Computed values

DFT-PBEsol gives SiWO4 (Cmmm) (on the lattice of SiGeO4) (remark: without LO-TO splitting) a highest-frequency Γ mode without LO–TO splitting of 1031 1/cm.